With DFT-PBEsol, we obtain for YInGa₂Al₂Sb₆ (Cm) a mean distance from the Sb site to its first shell of neighbours of 2.729 Å.

Calculations on AgSb2 (P21/c) with DFT-PBEsol yield a mean distance from the Sb site to its first shell of neighbours of 2.819 Å.

With DFT (r2SCAN), we obtain for SbNbO₄ (P2₁/c) a mean distance from the Sb site to its first shell of neighbours of 2.443 Å.

With DFT-PBE, we obtain for InGaAlSb₃ (Cm) a mean distance from the Sb site to its first shell of neighbours of 2.745 Å.

With DFT-PBEsol, we obtain for Sn2GeSi3Sb8 (Pm) a mean distance from the Sb site to its first shell of neighbours of 2.663 Å.